{"compound": "In1 Se2 Y1", "space_group": "R3m", "method": "DFT-PBEsol", "calculated band gap [eV]": 0.22}
{"compound": "L21 TiFe2Ge", "method": "DFT-r2SCAN", "calculated band gap [eV]": 0.51}